Calculated properties

beta-Si3N4 [P63/m], B on Si's site next to interstitial H, charge -1, spin 1/2, about C1 symmetry, nucleus: N with 3 Si at 1.73 to 1.76 Å, 2.46 Å from the atom with the most spin by DD-PBE0 on HSE06 geometries (remark: this charge is never the stable one) → isotropic ¹⁴N hfcc 4.62 MHz, axial part b of the ¹⁴N hyperfine interaction (A∥ = a_iso + 2b) 2.49 MHz, e²Qq/h (¹⁴N) -2.33 MHz, net spin within the atom's Voronoi cell 0.040 electrons
sinoite (disilicon dinitride oxide), point defect Fe_Si, charge -1, spin 5/2, about C1 symmetry, nucleus: N with 2 Si at 1.67 to 1.68 Å and 1 Fe at 1.90 Å, 1.9 Å from the atom with the most spin by r2SCAN on HSE06 geometries (remark: in a test radical the isotropic part was over 25% off the all-electron value) → isotropic ¹⁴N hfcc 6.17 MHz, axial part b of the ¹⁴N hyperfine interaction (A∥ = a_iso + 2b) 0.84 MHz
AlN (aluminum nitride), point defect V_Al, charge -2, spin 1/2, about Cs symmetry, nucleus: N with 3 Al at 1.87 to 1.88 Å, with the most spin by HSE06 → isotropic ¹⁴N hfcc 29.9 MHz, axial part b of the ¹⁴N hyperfine interaction (A∥ = a_iso + 2b) 37.0 MHz, e²Qq/h (¹⁴N) 5.37 MHz, EFG asymmetry parameter η 0.03, net spin within the atom's Voronoi cell 0.815 electrons, net s-electron spin within the atom's projector augmented-wave sphere 0.021 electrons
GaN (gallium nitride), point defect Oᵢ, charge -1, spin 1/2, about Cs symmetry, nucleus: N with 4 Ga at 1.83 to 2.27 Å and 1 O at 2.10 Å, with the most spin by DD-PBE0 on HSE06 geometries (remark: this charge is never the stable one) → isotropic ¹⁴N hfcc 23.3 MHz, axial part b of the ¹⁴N hyperfine interaction (A∥ = a_iso + 2b) 31.5 MHz, e²Qq/h (¹⁴N) 3.04 MHz, net spin within the atom's Voronoi cell 0.593 electrons